Calculated properties

monoclinic Mg2Pd5Zn5 [C2/m, No. 12]; DFT-r2SCAN; colour parameter L*: 85; a*: 1; b* coordinate in CIELAB colour space: 18; C*ab: 18
Sr2LaAl9 [R-3m]; DFT-r2SCAN; colour parameter L*: 84; a*: 1; b* coordinate in CIELAB colour space: 2; C*ab: 2
HfPoS [P3m1]; r2SCAN+rVV10; colour parameter L*: 63; a*: 11; b* coordinate in CIELAB colour space: 4; C*ab: 12
SrAg3Ga2 [C2/m]; DFT-r2SCAN; colour parameter L*: 89; a*: -1; b* coordinate in CIELAB colour space: 11; C*ab: 11
rhombohedral Sr2Rh5Zn12 [R-3m, No. 166]; DFT-r2SCAN; colour parameter L*: 79; a*: -1; b* coordinate in CIELAB colour space: 0.00; C*ab: 1
Zr2RhZn2In6 [P4/mmm]; DFT-r2SCAN; colour parameter L*: 78; a*: 0.00; b* coordinate in CIELAB colour space: -1; C*ab: 1
tetragonal NbGa2Al [I4/mmm, No. 139]; DFT-r2SCAN; colour parameter L*: 77; a*: 1; b* coordinate in CIELAB colour space: -2; C*ab: 2
tetragonal BaCuIn6 [P4/mmm, No. 123]; DFT-r2SCAN; colour parameter L*: 83; a*: 1; b* coordinate in CIELAB colour space: -2; C*ab: 2
tetragonal Rh4ZnSi2 [P4/mmm, No. 123]; DFT-r2SCAN; colour parameter L*: 76; a*: 1; b* coordinate in CIELAB colour space: 2; C*ab: 2
orthorhombic MnRh4Ga3 [Pmmm, No. 47]; DFT-r2SCAN; colour parameter L*: 75; a*: 0.00; b* coordinate in CIELAB colour space: 0.00; C*ab: 0.00
orthorhombic Sc2Pd5Ge [Pbam, No. 55]; DFT-r2SCAN; colour parameter L*: 77; a*: -1; b* coordinate in CIELAB colour space: 0.00; C*ab: 1
cubic TaFeRhZn [F-43m, No. 216]; DFT-r2SCAN; colour parameter L*: 76; a*: 3; b* coordinate in CIELAB colour space: -1; C*ab: 3
tetragonal Mg2Ga8Al [P4/mmm, No. 123]; DFT-r2SCAN; colour parameter L*: 94; a*: 1; b* coordinate in CIELAB colour space: 0.00; C*ab: 1
monoclinic Sc3Ti2TaN6 [C2/m, No. 12]; DFT-r2SCAN; colour parameter L*: 74; a*: 13; b* coordinate in CIELAB colour space: 42; C*ab: 44
orthorhombic CuAuZn5 [Imma, No. 74]; DFT-r2SCAN; colour parameter L*: 87; a*: -2; b* coordinate in CIELAB colour space: 1; C*ab: 2
tetragonal TiPd5Ag2 [I4/mmm, No. 139]; DFT-r2SCAN; colour parameter L*: 86; a*: 0.00; b* coordinate in CIELAB colour space: 3; C*ab: 3
hexagonal Ni12Pd2Si7 [P-6, No. 174]; DFT-r2SCAN; colour parameter L*: 78; a*: -1; b* coordinate in CIELAB colour space: 4; C*ab: 4
monoclinic La5Pd5Cu2 [C2/m, No. 12]; DFT-r2SCAN; colour parameter L*: 74; a*: 4; b* coordinate in CIELAB colour space: 5; C*ab: 7
Hf8Bi [I4/mmm]; DFT-r2SCAN; colour parameter L*: 77; a*: -2; b* coordinate in CIELAB colour space: 2; C*ab: 3
YIrAl [Pnma]; DFT-r2SCAN; colour parameter L*: 75; a*: 4; b* coordinate in CIELAB colour space: -6; C*ab: 7
orthorhombic Ca3La3Si4 [Amm2, No. 38]; DFT-r2SCAN; colour parameter L*: 75; a*: 0.00; b* coordinate in CIELAB colour space: 0.00; C*ab: 0.00
orthorhombic YTe5 [Cmcm, No. 63]; r2SCAN+rVV10; colour parameter L*: 75; a*: 0.00; b* coordinate in CIELAB colour space: 14; C*ab: 14
hexagonal TbPdZn [P-62m, No. 189]; DFT-r2SCAN; colour parameter L*: 77; a*: 4; b* coordinate in CIELAB colour space: 4; C*ab: 5
rhombohedral Y8SbTe4Se3 [R-3m, No. 166]; r2SCAN+rVV10; colour parameter L*: 60; a*: 9; b* coordinate in CIELAB colour space: 13; C*ab: 16